Computed values

compound  method  longest Si-I bond length in the adsorbate [Å]
SiI2N(C(CH3)(NCH3))(CH3) adsorbed on Ru/Si-terminated CsCl-type RuSi(110)  rev-vdW-DF2  2.83
SiI2N(CH3)2 adsorbed on the Si-terminated (10-11) surface of hexagonal MoSi2  rev-vdW-DF2  2.71